r2SCAN meta-GGA gives Sr2ScF7 in P21/c an ωLO,max of 538 cm^-1.